Calculated properties

Task: estimate the r²SCAN on r²SCAN+rVV10 geometries result for the reaction Si-O + NH3 → Si-NH2 + H-O of one molecule with one Si-O bond in glassy La2Si2O7 (at one 1.62 Å bond of the attacked SiO4 unit, selected for low transition-state energy, the leaving O bound to 1 Si and 2 La at 85° and 125° from the bond) (remark: barely checked against measurements; a learned potential made the glass; other bonds change too; probably about 0.2 eV too low, to judge by coupled cluster on molecules; the search is unsure in glasses with a metal; the highest of 3 saddles; a higher saddle may lie on the way).
Answer: transition state energy E_TS (referenced to the free gas and pristine glass) 0.72 eV

Q: What does DFT-HSE06 give for As_Ga near the Al2O3/As-terminated GaAs(001) interface (2.5 Å into GaAs from interface 2, lower As-terminated (001) GaAs against Al2O3, site bonded to 4 As) (remark: one site in one model; this method missed its lab check)?
A: The effective electron correlation energy, U_eff, of the defect in charge state +1 is 0.00 eV.